Simulation summary

RbCuSe (Pnma) by r2SCAN+rVV10 -> formation energy from the elements -0.79 eV per atom
RbZr2N3 (P63/mmc), no spin by r²SCAN -> formation energy from the elements -1.50 eV per atom
BaW6O12 (#148) by r²SCAN -> formation energy from the elements -2.24 eV per atom
Hg2CdZnSe4 (#121) by HSE -> formation energy from the elements -0.56 eV per atom
Zr6Zn23Si (#225) by r²SCAN -> formation energy from the elements -0.34 eV per atom
Cu2Mg13O16 (#12) by r2SCANh -> formation energy from the elements -2.59 eV per atom
MnNi (#11) by r²SCAN -> formation energy from the elements -0.27 eV per atom
Mn7Pt24Bi (#221) by r²SCAN -> formation energy from the elements -0.45 eV per atom
PrFeB4 (#139) by r²SCAN -> formation energy from the elements -0.46 eV per atom
ZnRuP2O7 (#14) by r2SCAN+rVV10 -> formation energy from the elements -1.91 eV per atom
Sc7PtSb3Te3 (#146) by r²SCAN -> formation energy from the elements -1.20 eV per atom
BaMg2N2 (#62) by r²SCAN -> formation energy from the elements -0.75 eV per atom
Ca4IrPd (#15) by r²SCAN -> formation energy from the elements -0.46 eV per atom
Na2ThOs4Si4 (#139) by r²SCAN -> formation energy from the elements -0.50 eV per atom
SrCa2N2 (C2/m) by r²SCAN -> formation energy from the elements -0.84 eV per atom
Ta2MnCo3 (#166) by r²SCAN -> formation energy from the elements -0.12 eV per atom